Within HSE06 on r2SCAN geometries, an O atom (bonded to 1 In, 1 Ga and 2 Zn at 1.86 to 2.40 Å) in amorphous indium gallium zinc oxide with an atomic ratio of In:Ga:Zn = 1:1:4 (pristine structure from quench run 6) (remark: such values missed their lab check; a learned potential made the glass) is found to have a ¹⁷O quadrupole coupling C_Q (eQV_zz/h) of -3.45 MHz.
An O atom (bonded to 2 In and 2 Zn; 3.94 Å from the defect) at an O vacancy (charge +2; the missing O was bonded to 2 In, 1 Ga and 1 Zn; nearest metals Zn at 2.3 Å, Ga at 2.3 Å, In at 2.4 Å, In at 2.4 Å and Zn at 3.7 Å) in amorphous InGaZnO4 quenched at 3 K/ps was studied in LAK on r2SCAN geometries (remark: such values missed their lab check; a learned potential made the glass), where its ¹⁷O quadrupole coupling C_Q (eQV_zz/h) equals -1.38 MHz.
An O atom (bonded to 4 Zn; 3.81 Å from the defect) at an O vacancy (charge +2; the missing O was bonded to 1 Ga and 2 Zn; nearest metals Zn at 1.8 Å, Zn at 1.8 Å, Ga at 2.9 Å, Zn at 3.1 Å and Zn at 3.5 Å) in amorphous Ga-Zn-O with Ga:Zn = 1:5 was studied in LAK on r2SCAN geometries (remark: such values missed their lab check; a learned potential made the glass), where its ¹⁷O quadrupole coupling C_Q (eQV_zz/h) equals 2.59 MHz.
Within LAK on r2SCAN geometries, an O atom (bonded to 3 In and 1 Ga; 3.33 Å from the defect) at interstitial H (charge -1; as H on metal; nearest metals In at 1.9 Å, In at 2.0 Å, In at 2.3 Å, Ga at 3.2 Å and In at 3.3 Å) in amorphous In-Ga-O with In:Ga = 2:1 (remark: such values missed their lab check; a learned potential made the glass; usually not the lowest form at this charge) is found to have a ¹⁷O quadrupole coupling C_Q (eQV_zz/h) of -2.44 MHz.
Within r²SCAN, an O atom (neighbours Zn at 1.93 Å (which has 4 O), In at 2.11 Å (6 O), In at 2.15 Å (5 O), In at 2.53 Å (4 O); 3.1 Å from the defect) at an O vacancy (charge 0; the missing O was bonded to 4 In; nearest metals In at 1.8 Å, In at 2.1 Å, In at 2.2 Å, In at 2.8 Å and In at 3.5 Å) in amorphous In-Ga-Zn oxide (In:Ga:Zn = 4:1:1) (remark: such values missed their lab check; a learned potential made the glass; includes a lasting rearrangement of the glass) is found to have a ¹⁷O quadrupole coupling C_Q (eQV_zz/h) of 3.08 MHz and a quadrupolar asymmetry of 0.58.
Within LAK on r2SCAN geometries, an O atom (bonded to 3 Ga; 3.45 Å from the defect) at an O vacancy (charge 0; the missing O was bonded to 3 Ga; nearest metals Ga at 1.5 Å, Ga at 1.6 Å, Ga at 2.3 Å, Ga at 3.4 Å and Ga at 3.4 Å) in amorphous Ga-Zn-O with Ga:Zn = 5:1 (remark: such values missed their lab check; a learned potential made the glass) is found to have a ¹⁷O quadrupole coupling C_Q (eQV_zz/h) of 3.23 MHz.
Within r²SCAN, an O atom (bonded to 1 In and 2 Ga; 3.38 Å from the defect) at interstitial H (charge +1; as a hydroxyl; nearest metals Ga at 2.4 Å, In at 2.6 Å, Ga at 3.1 Å, Ga at 3.2 Å and In at 3.2 Å) in amorphous In-Ga-O with In:Ga = 1:2 (remark: such values missed their lab check; a learned potential made the glass; includes a lasting rearrangement of the glass) is found to have a ¹⁷O quadrupole coupling C_Q (eQV_zz/h) of 5.46 MHz and a quadrupolar asymmetry of 0.65.
An O atom (bonded to 2 In and 2 Zn; 3.21 Å from the defect) at an O vacancy holding one H (charge -1; as H on metal; the missing O was bonded to 1 In and 3 Zn; nearest metals Zn at 1.9 Å, Zn at 2.1 Å, Zn at 2.1 Å, In at 2.2 Å and Zn at 3.1 Å) in amorphous In-Zn oxide (In:Zn = 1:3) was studied in r²SCAN (remark: such values missed their lab check; a learned potential made the glass; it may ionize in a larger cell; metals trap two of the electrons, and in HSE06 such forms are almost never as stable as charge +1), where its ¹⁷O quadrupole coupling C_Q (eQV_zz/h) equals 3.19 MHz and its quadrupolar asymmetry equals 0.52.
An O atom (neighbours Ga at 1.93 Å (which has 4 O), Ga at 1.93 Å (4 O), Zn at 1.99 Å (4 O), Zn at 2.20 Å (4 O); 2.36 Å from the defect) at an O vacancy (charge +2; the missing O was bonded to 1 In, 2 Ga and 1 Zn; nearest metals In at 2.2 Å, Ga at 2.3 Å, Ga at 2.3 Å, Zn at 2.4 Å and Ga at 3.2 Å) in amorphous In-Ga-Zn oxide (In:Ga:Zn = 1:2:1) was studied in r²SCAN (remark: such values missed their lab check; a learned potential made the glass; includes a lasting rearrangement of the glass; the sign means little, as η is near 1), where its ¹⁷O quadrupole coupling C_Q (eQV_zz/h) equals 2.11 MHz and its quadrupolar asymmetry equals 0.91.
An O atom (bonded to 1 In and 2 Ga at 1.87 to 2.20 Å) in amorphous In-Ga oxide (In:Ga = 3:1) (defect-free, quenched sample 5) was studied in HSE06 on r2SCAN geometries (remark: such values missed their lab check; a learned potential made the glass), where its ¹⁷O quadrupole coupling C_Q (eQV_zz/h) equals 3.97 MHz.
An O atom (bonded to 4 Zn; 2.88 Å from the defect) at an O vacancy holding one H (charge -1; as H on metal; the missing O was bonded to 2 Ga and 2 Zn; nearest metals Ga at 1.1 Å, Ga at 1.7 Å, Zn at 2.3 Å, Zn at 2.4 Å and Zn at 3.5 Å) in amorphous Ga-Zn-O with Ga:Zn = 1:1 was studied in r²SCAN (remark: such values missed their lab check; a learned potential made the glass; metals trap two of the electrons; the sign means little, as η is near 1), where its ¹⁷O quadrupole coupling C_Q (eQV_zz/h) equals 2.80 MHz and its quadrupolar asymmetry equals 0.91.
An O atom (bonded to 1 Ga and 3 Zn; 2.93 Å from the defect) at interstitial H (charge +1; as a hydroxyl; nearest metals Zn at 2.3 Å, Zn at 2.4 Å, Zn at 2.5 Å, Ga at 2.8 Å and Zn at 2.8 Å) in amorphous In-Ga-Zn oxide (In:Ga:Zn = 1:3:6) was studied in r²SCAN (remark: such values missed their lab check; a learned potential made the glass), where its ¹⁷O quadrupole coupling C_Q (eQV_zz/h) equals -3.82 MHz and its quadrupolar asymmetry equals 0.68.
An O atom (bonded to 4 In; 3.40 Å from the defect) at an O vacancy holding two H (charge 0; as two H on metals; the missing O was bonded to 1 In, 1 Ga and 1 Zn; nearest metals Ga at 1.7 Å, Zn at 2.1 Å, In at 2.2 Å, Zn at 3.4 Å and Ga at 3.5 Å) in amorphous In-Ga-Zn oxide (In:Ga:Zn = 2:1:2) was studied in r²SCAN (remark: such values missed their lab check; a learned potential made the glass), where its ¹⁷O quadrupole coupling C_Q (eQV_zz/h) equals -2.53 MHz and its quadrupolar asymmetry equals 0.89.
An O atom (bonded to 4 In; 3.86 Å from the defect) at interstitial H (charge +1; as a hydroxyl; nearest metals Zn at 2.4 Å, In at 2.6 Å, Zn at 2.7 Å, In at 2.7 Å and In at 2.8 Å) in amorphous In-Zn-O with In:Zn = 5:1 was studied in HSE06 on r2SCAN geometries (remark: such values missed their lab check; a learned potential made the glass), where its ¹⁷O quadrupole coupling C_Q (eQV_zz/h) equals 1.18 MHz.
An O atom (bonded to 2 In, 1 Ga and 1 Zn at 1.86 to 2.48 Å) in amorphous In-Ga-Zn oxide (In:Ga:Zn = 5:1:6) (defect-free, quenched sample 7) was studied in r²SCAN (remark: such values missed their lab check; a learned potential made the glass), where its ¹⁷O quadrupole coupling C_Q (eQV_zz/h) equals 2.85 MHz and its quadrupolar asymmetry equals 0.50.
An O atom (bonded to 3 Ga; 1.94 Å from the defect) at an O vacancy (charge 0; the missing O was bonded to 3 Ga; nearest metals Ga at 2.1 Å, Ga at 2.1 Å, Ga at 2.3 Å, Ga at 3.0 Å and Ga at 3.2 Å) in amorphous Ga2O3 was studied in r²SCAN (remark: such values missed their lab check; a learned potential made the glass), where its ¹⁷O quadrupole coupling C_Q (eQV_zz/h) equals 5.68 MHz and its quadrupolar asymmetry equals 0.55.